Computed values

We ran r²SCAN molecular dynamics on one impact of a neutral 25 eV He atom on W(100) without adsorbates (θ = 0°, trajectory passing 1.86 Å from one outermost W and 1.99 Å from a second outermost W, substrate at 0 K) (remark: one trajectory, not a mean) and found that its max. He depth relative to the highest host atom (positive below, negative above) is 8.22 Å, its nearest approach of the impinging particle to any tungsten atom is 1.04 Å and its maximum W recoil energy in the slab is 3.35 eV.